Computed values

HSE06 on r2SCAN geometries run on a-In–Ga–Zn–O with cation ratio In:Ga:Zn = 2:1:1, O atom (of those within 4 Å) whose 1s level changes most at an O vacancy holding one H (charge +1) (remark: such values missed their lab check; a learned potential made the glass; some sites include a lasting rearrangement of the glass) finished: unsigned ¹⁷O QCC (C_Q), avg. of 24 sites = 3.15 MHz, minimum absolute nuclear quadrupole coupling constant C_Q of oxygen-17 among 24 sites = 0.62 MHz, largest absolute ¹⁷O quadrupole coupling constant C_Q among 24 sites = 6.37 MHz, SD (1σ) of abs(C_Q) for ¹⁷O over 24 sites = 1.42 MHz
r2SCAN+rVV10//rev-vdW-DF2 run on O(ads) on Ir(211) with 1.6 C5H4Et(ads) per nm² already present, lateral cell area: 1.82 nm² (remark: the same calculation in rev-vdW-DF2 missed its lab check on clean surfaces; the clean surface's cell may differ in width) finished: adsorption energy relative to that on the clean surface (positive = destabilized) = -0.03 eV
DFT (r2SCAN) run on indium monophosphide (F-43m), periodically ordered alloy containing 1 Be_In per 8 In lattice sites, cell formula In7BeP8, SG F-43m, charge 0, shear plane (111), shear direction [11-2], other σij = 0 finished: stored elastic energy under 39.4% shear deformation = 196.6 meV atom⁻¹
CCSD(T)//ωB97X-D3(BJ) run on removal of one chlorine atom from an isolated FeCl2(CO)2 molecule to leave FeCl(CO)2 (remark: not checked against measurements; a ground state's spin is unsure) finished: D_0 = 3.50 eV
rev-vdW-DF2//r2SCAN+rVV10 run on H-covered GaN(0001)-2×2 with N adatoms, reaction Zn(C2H5)2(g) + H* → ZnC2H5* + C2H6(g) (exchange with a surface group; the molecule's C atom bonds to the surface group's H atom, and the rest of the molecule stays on the surface) at a surface N adatom, 1.05 nm² cell (remark: not checked against measurements; a lower path may exist) finished: activation barrier relative to the adsorbed state = 1.45 eV, TS energy vs. separated reactants = 0.95 eV, reverse activation barrier measured from the adsorbed final state = 2.06 eV, maximum uphill energy along the full pathway through desorption, from any state to any later one = 1.45 eV
PBEsol on HSE06 geometries run on Si3N4 on the polar faces of Al0.25Ga0.75N, N vacancy (charge +3; 4.0 Å into the amorphous Si3N4 from the interface at the N face (000-1) of Al0.25Ga0.75N; nearest its centre are Si at 1.7 Å, N at 1.7 Å and N at 2.1 Å) in a stack (remark: atoms' shifts narrowly missed their lab check; one small model of the interface) finished: change in initial-state Si 2p binding energy caused by the defect at one atom 1.7 Å from its centre = 2.01 eV, change in initial-state N 1s binding energy caused by the defect at one atom 1.7 Å from its centre = 1.17 eV, change in initial-state N 1s binding energy caused by the defect at one atom 2.1 Å from its centre = 2.89 eV, change in initial-state N 1s binding energy caused by the defect at one atom 2.2 Å from its centre = 1.66 eV, defect-induced initial-state Si 2p binding-energy shift for one atom 2.3 Å from the defect center (lower-valued of 2 site types at that distance) = 1.14 eV, initial-state Si 2p BE shift due to the defect for the atom with the higher of 2 distinct values 2.3 Å from its center = 1.22 eV
RPBE run on diamond-cubic Ge (Fd-3m), S on Ge's site next to interstitial O, at the measured lattice, charge +2, Cs symmetry, local vibrational mode: the highest of 3, an asymmetric Ge-O-Ge stretch finished: harmonic vibrational frequency (64-site supercell, single k-point) = 791 cm^-1
r2SCAN+rVV10 + harmonic transition-state theory on rescaled r2SCAN geometries and vibrations run on hexagonal hafnium diboride (P6/mmm), fluorine diffusing interstitially, fastest direction, in the (001) plane, at 1 bar F2, assuming a dilute solution and no compound formation (remark: not checked against measurements) finished: log₁₀[Φ/(atoms m⁻¹ s⁻¹)] at 100 °C = -42.9, log₁₀[Φ/(atoms m⁻¹ s⁻¹)] at 400 °C = -15.8, log₁₀[Φ/(atoms m⁻¹ s⁻¹)] at 800 °C = -3.1
r2SCAN+rVV10 run on one F atom on suspended monolayer hexagonal BN with a 21.8° tilt boundary composed of pentagon and heptagon rings that has N–N bonds, transition state for passage through the defect, whose two faces differ after relaxation, one taken as the upper (remark: bonds of the sheet break open) finished: z − z_mid (height above the sheet's mid-plane) = -0.16 angstrom, QTAIM charge of F = -0.84 e, m_F within the PAW augmentation sphere = 0.06 μ_B, distance from the guest F to the nearest B atom in the sheet = 1.30 angstrom, maximum atomic displacement in the sheet = 1.76 angstrom, energy penalty for distortion of the host sheet = 6.61 eV
PBE0-D3(BJ)/SMD//B3LYP-D4 run on F⁻ attack on a Zr(OH)3-OZr(OH)3 cluster representing ZrO2 with Zr–O bond rupture in aqueous medium, extra explicit waters: 2, etchant: 1 M, path: new group binds to the metal first (remark: this method missed its lab check; includes the metal's uptake of water; the metal may hold too few waters; forms with a further bridge, which can be much lower, were left out) finished: ΔGRC relative to isolated reactants (T = 25 °C) = -28.1 kJ mol⁻¹, ΔG of TS1 for Zr-F bond formation at 25 °C with respect to the separate reactants = -9.8 kJ mol⁻¹, free energy of intermediate 1 (bond not yet cleaved, new ligand other than water bound to the metal) at 25 °C with respect to the separated reactants = -64.3 kJ mol⁻¹, TS2 free energy referenced to the free reactants (H-transfer step, T = 25 °C) = -22.1 kJ mol⁻¹, relative free energy of the bond-intact second intermediate bearing a new non-aqua ligand on the metal (25 °C, sum of isolated reactants set to zero) = -62.9 kJ mol⁻¹, G(TS3, Zr-O breaking) − ΣG(isolated reactants) at 25 °C = -18.3 kJ mol⁻¹
DFT (r2SCAN) run on an O vacancy near the interface of HfO2/SiO2 on Si(110), 1.5 Å into the amorphous HfO2 from interface 2, the first interface of SiO2 with HfO2, total charge +1, reaction: H in the O vacancy → the vacancy + H on a nearby anion (remark: one path at one site in one model; not checked against measurements) finished: forward activation energy = 2.47 eV, barrier height for the reverse reaction = 0.27 eV, ΔE_rxn = 2.20 eV
r2SCAN on HSE06 geometries run on monoclinic hafnium(IV) oxide, O_i-Nb_Hf pair, charge -2, spin 1/2, about C1 symmetry, nucleus: O with 3 Hf at 2.14 to 2.21 Å and 1 Nb at 2.32 Å, 2.32 Å from the atom with the most spin finished: ¹⁷O quadrupolar coupling constant CQ = -0.71 MHz, spin density integrated over the atom's Voronoi cell = 0.024 electrons
PBEsol on HSE06 geometries run on hexagonal La2O3 (P-3m1), Y on La's site, charge -1, spin 1/2, about Cs symmetry, nucleus: La with 7 O at 2.35 to 2.83 Å, 3.83 Å from the atom with the most spin, mean of 2 alike (remark: the defect's images may have set the spin's place) finished: spin density integrated over the atom's Voronoi cell = 0.068 electrons
DFT (r2SCAN) run on amorphous In-Ga-Zn oxide (In:Ga:Zn = 1:3:6), In atom (neighbours O at 2.06, 2.11, 2.16, 2.17 and 2.33 Å; nearest metal Ga at 3.11 Å; 4.69 Å from the defect) at an O vacancy holding one H (charge 0; as H on metal; the missing O was bonded to 2 Ga and 2 Zn; nearest metals Zn at 2.0 Å, Zn at 2.1 Å, Ga at 2.1 Å, Ga at 2.3 Å and Zn at 3.1 Å) (remark: not checked against measurements; a learned potential made the glass; this method's Ga and In couplings were 30 to 70% too small in two measured radicals; the isotropic part lacks core polarization; this form is never the stable one in HSE06) finished: isotropic ¹¹⁵In HFCC = 108 MHz, ¹¹⁵In hyperfine interaction along the principal axis of weakest coupling = 104 MHz, ¹¹⁵In HFCC (intermediate-magnitude principal component) = 104 MHz, ¹¹⁵In HFCC (largest-magnitude principal component) = 115 MHz
HSE06 ΔSCF on r2SCAN geometries run on non-crystalline In-Zn oxide of metal composition In:Zn = 1:3, In atom (with a share of the trapped electrons; neighbours O at 2.09, 2.17 and 2.23 Å; nearest metal Zn at 2.62 Å; 2.74 Å from the defect) at interstitial H (charge -1; as a hydroxyl; nearest metals Zn at 2.3 Å, Zn at 2.5 Å, Zn at 2.7 Å, In at 2.7 Å and In at 2.7 Å) (remark: not checked against measurements; a learned potential made the glass; it may ionize in a larger cell; metals trap two of the electrons, and in HSE06 such forms are almost never as stable as charge +1; without the cell's charged background, about 0.2 eV higher per unit of positive charge) finished: In 3d core-level shift (CLS) from the mean In binding energy in the pristine film = -0.62 eV
DFT (r2SCAN) run on monoclinic zirconium(IV) oxide, Au_Zr, N↑ − N↓ equivalent to 1 μB at q = -4 and 0 μB at q = -5 (remark: it has rearranged away from the named sites; one charge is never the lowest (negative U); an unsure charge correction; the host also self-traps holes; such energies were too low in their lab check) finished: Eem for hole capture at q = -5 (vertical, if radiative) = 2.12 eV
LAK + Landauer transport run on chlorine at a Σ7 (0001) twist boundary in hexagonal close-packed ruthenium, dopant on Ru site, 2.26 dopant atoms/nm² (remark: the same calculation in r2SCAN missed its lab check on pure metals' clean boundaries; the solute changed the boundary's structure; may not be converged) finished: solute-induced increase in specific grain boundary resistance = 0.034 fΩ m², area-specific resistance = 0.667 fΩ m², R̄ = 53.0 %, Landauer conductance divided by cross-sectional area = 0.7955 ×10¹⁵ S/m²
ωB97M-V/SMD//B3LYP-D4 run on the aqueous cleavage of the Si-N bond of Si(OH)3-NHSiH3 (a cluster model of silicon nitride) by F⁻, 4 further explicit waters, etchant at 1 mol/L, associative path (remark: this method missed its lab check; ωB97M-V's Si-N barriers are far below those from measured etch rates) finished: contribution of the gas-phase electronic energy to Δ‡G at T = 25 °C = -76.0 kJ mol⁻¹, continuum solvation contribution to ΔG‡ at 25 °C = 60.8 kJ mol⁻¹, zero-point energy contribution to the Gibbs free energy of activation at 25 °C = 9.9 kJ mol⁻¹, thermal enthalpy correction to ΔG‡ (excluding ZPE) at 25 °C = -7.7 kJ mol⁻¹, −TΔS‡ at 25 °C = 71.9 kJ mol⁻¹
DD-RSH-CAM run on cubic GaAl3P4 (P-43m), As_Al, ordered alloy finished: (2+/+) charge transition level above the VBM = 1.13 eV, (2+/+) charge transition level below the CBM = 1.33 eV, (+/0) charge transition level above the VBM = 1.57 eV, (+/0) charge transition level below the CBM = 0.89 eV
DD-r2SCAN run on bixbyite diindium trioxide (Ia-3), H_i-N_O pair, spin magnetic moments of 0 and 1 μB in charge states +2 and +1, respectively, metastable in charge state +2 (remark: one charge is never the lowest (negative U); a lower electronic state was found; one vibration describes it poorly; from an extrapolated curve; such values missed their lab check) finished: electron–phonon coupling strength (Huang–Rhys factor) in charge state +1, from the geometry of charge state +2 = 99
ωB97X-D3(BJ) run on reactant complex for gas-phase abstraction from Nb(CH3)3Cl2 by CH3 to give Nb(CH3)3Cl and CH3Cl, spin multiplicity 2 finished: ΔS with respect to the free reactants at 298 K and 1 bar = -118.1 J/(mol K), length of the extra niobium-carbon bond connecting the two reaction partners = 3.15 angstrom, Mayer bond order of the additional Nb–C bond between the two reactants = 0.17, net Hirshfeld charge on the first reactant moiety = -0.08 e, fragment spin population of reactant 1 = 0.12
DFT (r2SCAN) run on non-crystalline In-Zn oxide of metal composition In:Zn = 1:5, O atom (bonded to 4 Zn; 3.37 Å from the defect) at two interstitial H from a split H2 (charge 0; as one H on metal and a hydroxyl; the metals nearest to either H are Zn at 1.6 Å, Zn at 2.4 Å, Zn at 2.5 Å, In at 2.6 Å and In at 2.7 Å) (remark: such values missed their lab check; a learned potential made the glass; includes a lasting rearrangement of the glass) finished: ¹⁷O quadrupolar coupling constant C_Q = -1.80 MHz, ηQ = 0.44
RPBE on r2SCAN geometries run on clean Si(100) surface with the p(2×2) buckled-dimer reconstruction, one impact of a neutral 25 eV Cl atom, incidence along the surface normal, lateral distance 1.79 Å to an Si at the top and 0.84 Å to an Si 1.4 Å below the top, slab temperature 0 K, at peak projectile force (remark: not checked against measurements; one trajectory, not a mean) finished: potential energy U, with U = 0 for the slab at rest and the projectile infinitely far away = 5.91 eV
a mean-field microkinetic model on RPBE//rev-vdW-DF2 (worse than guessing on published processes) run on thermal ALD of MoSi2 with MoI4 precursor followed by Si3H8 co-reactant on MoSi2(10-11) (hexagonal phase, Si termination), doses: 10 Pa for 2 s then 100 Pa for 10 s, with 5 s purges (remark: this model missed its lab check; growth from the precursor alone may be false; saturation is unsure, as dense layers rebuild the surface; no growth of MoSi2; that may be false, as this functional puts deposition too far uphill; not yet steady) finished: net Mo gain per ALD cycle at a substrate temperature of 100 °C = 0.026 atoms/nm², net Si gain per ALD cycle at a substrate temperature of 100 °C = 0.010 atoms/nm²